Rb₂Ge₂S₅ (space group No. 15) | DFT-HSE06 | calculated band gap: 3.58 eV
Cd₂ZnS₃ (space group No. 44) | DFT-HSE06 | calculated band gap: 2.41 eV